Calculated properties

ordered AlTe0.25Se0.25S0.5 (space group R3m) was studied in r²SCAN+D3(BJ), where its volume equals 24.8 Å³/atom. Within r²SCAN+D3(BJ)-ATM, Au2AgZn (space group P4/mmm) is found to have a density of states within about 0.2 eV of the Fermi level of 0.251 states/eV per atom and a mean Fermi velocity of 12.10 10⁵ m/s. GaB3N4 (space group P-43m) was studied in DFT (r2SCAN), where its hole mass (harmonic mean over directions) equals 0.641 m_e, its highest zone-centre vibration of the computed cell equals 1035 cm⁻¹ and its energy of mixing from BN and GaN in the F-43m structure equals 347.3 meV/atom. FrAuSe (space group Cmcm) was studied in DFT-PBEsol, where its volume equals 40.1 Å³/atom.